First-principles data

clean (100)-oriented TiN surface, surface Ti atom (bonded to 5 N, and to Cl of the adsorbate; 0.1 Å above the adsorbate-free surface's top heavy atom; one of 2 alike) beside reacted SOCl2 (split into OS (on Ti) and 2 × Cl (on Ti)), surface coverage 0.86 nm⁻² | r²SCAN ΔSCF on r²SCAN+rVV10 geometries (remark: its lab check passed, but had no case like this; other products may be lower) | Ti 2p3/2 chemical shift referenced to the substrate's own Ti 2p3/2 line 0.60 eV | initial-state Ti 2p3/2 chemical shift referenced to the substrate signal 0.66 eV | final-state relaxation term in BE(Ti 2p3/2) − BE(substrate Ti 2p3/2) -0.06 eV